{"formula": "tetragonal LaMn2SiP", "sg": "I4mm, #107", "xc": "r²SCAN", "net spin moment [Bohr magnetons per atom]": 0.00}
{"formula": "rhombohedral UAs", "sg": "R-3m, #166", "xc": "GGA-PBE", "net spin moment [Bohr magnetons per atom]": 0.00}
{"formula": "monoclinic LiAgFe2Te4", "sg": "Pm, #6", "xc": "r²SCAN", "net spin moment [Bohr magnetons per atom]": 0.00}
{"formula": "Fe3O5", "sg": "P-1", "xc": "r²SCAN+U", "net spin moment [Bohr magnetons per atom]": 0.50}
{"formula": "thortveitite (Sc2Si2O7)", "sg": "C2/m, #12", "xc": "r²SCAN", "net spin moment [Bohr magnetons per atom]": 0.00}
{"formula": "trigonal Ba8Mn2O9", "sg": "P-3m1, #164", "xc": "r²SCAN", "net spin moment [Bohr magnetons per atom]": 0.00}
{"formula": "monoclinic K2PaF7", "sg": "C2/c, #15", "xc": "r²SCAN+rVV10", "net spin moment [Bohr magnetons per atom]": 0.00}
{"formula": "HoV2B6", "sg": "P6/mmm", "xc": "GGA-PBE", "remark": "4f moments left out", "net spin moment [Bohr magnetons per atom]": 0.00}